Computed values

bixbyite indium(III) oxide [#206], Re(In) center, on the 24d site with 6 O neighbours at a mean 2.19 Å, in the growth that favours it most, with chemical potentials relative to the elements of 0 eV for Re and -0.93 eV for In; r²SCAN with HSE06 band edges (remark: a lower state may be missing; an unsure finite-size correction; not checked against measurements); E_f(q = +4, E_F = E_VBM) -6.86 eV
reaction TaCp(NH)(CO)* → TaCpN(CO)* + H* on N-terminated ε-TaN(10-11); RPBE//rev-vdW-DF2 (remark: this method puts whole depositions too far uphill); reaction energy at infinite separation of the adsorbed species -0.32 eV